Calculated properties

Formula  Space group  Case  Theory  Density of states within about 0.2 eV of the Fermi level [states/eV per atom]  Mean Fermi velocity [10⁵ m/s]  Drude plasma energy (mean over directions) [eV]  Drude plasma energy (in the basal plane) [eV]  Drude plasma energy (along c) [eV]  Resistivity times mean free path, ρλ (mean over directions) [10⁻¹⁶ Ω m²]
Zr2CO  R3m, no. 160  on the lattice of Ti2CO  GGA-PBEsol  0.151  5.566  3.755  4.059  3.058  21.15